Calculated properties

At the PBE+D3 level, Bi4SeS4Te in Cm shows a hole effective mass (harmonic mean over directions) of 0.288 mₑ and a ΔH_mix relative to Bi4Se5Te (C2/m) and Bi4S5Te (C2/m) of 3.563 meV per atom.
At the r2SCAN level, KNa4Rb3Te4 in P-43m, #215 (remark: doubtful) shows a hole effective mass (harmonic mean over directions) of 7.421 mₑ.